- Fe$_{2}$NiO$_{3}$ (001) (space group I4/mmm, No. 139), 13.0 Å thick film: PET-OMat-S (machine-learned potential) surface energy 0.57 J/m2
- Ga$_{4}$AlP$_{5}$ (100) (space group Imm2, No. 44), 5.8 Å thick film: PET-MAD-S 1.6 (machine-learned potential) surface energy 0.96 J/m2